Within DFT-r2SCAN, a Zn atom (bonded to 4 O; 3.03 Å from the defect) at interstitial H (charge +1; as a hydroxyl; nearest metals Ga at 2.3 Å, Ga at 2.3 Å, Zn at 2.4 Å, Ga at 2.7 Å and Zn at 3.0 Å) in amorphous Ga-Zn mixed oxide with a molar Ga-to-Zn ratio of 1:1 (remark: not checked against measurements; a learned potential made the glass; includes a lasting rearrangement of the glass; without the cell's charged background, about 0.2 eV higher per unit of positive charge; with the core hole its sign may differ) is found to have an initial-state zinc 1s core-electron binding energy minus its mean value in the film without defects of 0.44 eV and a ΔE$_B$(Zn 1s, initial state) with respect to the same site in the defect-free cell of -0.04 eV. Within DFT-r2SCAN, a Zn atom (bonded to 4 O; 2.64 Å from the defect) at interstitial H (charge +1; as a hydroxyl; nearest metals Zn at 2.5 Å, Zn at 2.6 Å, Zn at 2.6 Å, Zn at 2.7 Å and Zn at 2.7 Å) in amorphous Ga-Zn mixed oxide with a molar Ga-to-Zn ratio of 1:5 (remark: not checked against measurements; a learned potential made the glass; includes a lasting rearrangement of the glass; without the cell's charged background, about 0.2 eV higher per unit of positive charge; with the core hole its sign may differ) is found to have an initial-state zinc 1s core-electron binding energy minus its mean value in the film without defects of -0.39 eV and a ΔE$_B$(Zn 1s, initial state) with respect to the same site in the defect-free cell of -0.06 eV.